Simulation summary

clean Si(001)-2x1 with its in-plane lattice constant changed by +1.5%, reaction Sn (adatom) + Si (top layer) → Sn (top layer) + Si (adatom) (incorporation of an adatom), 2.44 nm² cell
functional: r2SCAN+rVV10
average Sn-surface bond length for an adsorbed Sn atom: 2.72 Å
mean Sn-host bond distance (Sn in the surface layer): 2.70 Å

non-crystalline In-Zn oxide of metal composition In:Zn = 1:5, O atom (bonded to 4 Zn; 3.78 Å from the defect) at an O vacancy holding two H (charge +2; as one H on metal and a hydroxyl; the missing O was bonded to 3 In; nearest metals In at 2.1 Å, In at 2.2 Å, In at 2.9 Å, Zn at 3.5 Å and In at 3.6 Å)
functional: LAK on r2SCAN geometries
remark: such values missed their lab check; a learned potential made the glass
oxygen-17 quadrupolar coupling C_Q: 1.67 MHz

SiCl2 adsorbed on Mo(110)
functional: detailed balance with unit sticking on optB88-vdW//rev-vdW-DF2
remark: the same calculation in rev-vdW-DF2 missed its lab check on binding energies
base-10 logarithm of the desorption rate constant in s⁻¹ at 200 °C: -14.0
base-10 logarithm of the desorption rate constant in s⁻¹ at 300 °C: -8.7
base-10 logarithm of the desorption rate constant in s⁻¹ at 400 °C: -5.0

amorphous ZrO2, reaction Zr-O + H2O → Zr-OH + H-O of one molecule with one Zr-O bond, at one 2.05 Å bond picked as typical, with the attacked Zr bonded to 7 O, and the leaving O to 3 Zr at angles of 98° and 140° to the bond
functional: PBE0-D3(BJ) on r2SCAN+rVV10 geometries
remark: a learned potential made the glass; the attacked bond doesn't fully break
calculated transition-state band gap at Γ: 5.93 eV
calculated cell bandgap at the Γ point after the reaction: 5.90 eV